First-principles data

Crystal & Space group & Case & Theory & Remark & VBM depth below vacuum [eV] & experiment \\
\hline
BN & P-6m2 & sheet, 4 layers & LDA & doubtful & 6.26 & - \\
wurtzite AlAs & P6$_3$mc & (10-10) facet, 6.9 Å thick film & PBEsol & - & 5.43 & AlAs (F-43m): ionisation energy 6 eV \\
α-BH$_4$K & F-43m & (110) facet, 4.7 Å thick film & HSE06+D3(BJ) & - & 7.67 & - \\
ClF$_3$Sr$_2$ & R3m & (11-20) facet, 4.2 Å thick film & PBE & - & 6.73 & - \\
AlBN2 & Cm & (010) surface, 6.7 Å film & HSE06@PBE & - & 5.76 & - \\
Al$_6$C$_3$S$_2$Se & P31m & (10-10) facet, 10.4 Å thick film & PBE & - & 4.62 & - \\
beta-Ge3N4 & P63/m & (0001) surface, 4.7 Å film & HSE06@PBE & - & 6.94 & - \\
F$_8$SnTi & Cmmm & sheet, 1-layer & PBE+D3(BJ) & - & 10.71 & - \\
GaN & - & (10-10) film, ~8 Å thick, outermost Ga replaced by In & PBE & - & 4.76 & - \\
Al$_2$AsP & P3m1 & (11-20) facet, 6.0 Å thick film & r2SCAN & - & 5.81 & - \\
wurtzite AlP & P6$_3$mc & (11-20) facet, 7.7 Å thick film & AM05 & - & 5.70 & - \\
As$_3$In$_5$Sb$_2$ & Imm2 & (100) facet, 9.0 Å thick film & revPBE & - & 4.68 & - \\
Mg$_2$O$_3$Zn & Immm & (001) facet, 4.5 Å thick film & PW91 & - & 3.57 & - \\
stishovite (O$_2$Si) & P4$_2$/mnm & (001) facet, 8.1 Å thick film & r2SCAN & - & 7.08 & O2Si (amorphous): ionisation energy 9.4 eV \\
HfO$_3$TeZr & Pmm2 & sheet, 1-layer & LDA & doubtful & 5.23 & - \\
HfO$_2$ & P4$_2$/nmc & (100) facet, 8.9 Å thick film & rev-vdW-DF2 & - & 5.38 & - \\
In$_6$SSe$_5$ & Cm & sheet, number of layers: 2 & LDA & - & 5.77 & - \\
HgSSeZn & P3m1 & (11-20) facet, 8.1 Å thick film & PBEsol & - & 5.67 & - \\
PtS$_2$ & P-3m1 & sheet, number of layers: 5 & PBE+D3(BJ) & - & 5.23 & - \\
tetragonal GeS$_2$ & I-42d & (110) facet, 9.8 Å thick film & PBEsol & - & 6.62 & - \\
InAs & - & (110) film, about 13 Å thick, with Sb for the outermost As & PBE & - & 4.52 & - \\
NaBiS2 & Fdd2 & (010) surface, 8.7 Å film & PBE & - & 4.83 & - \\
2H-PbI2 & P-3m1 & sheet, 1 layer & LDA & - & 6.57 & - \\
PbSeSn$_2$Te$_2$ & P3m1 & (11-20) facet, 6.6 Å thick film & PBEsol & - & 4.44 & - \\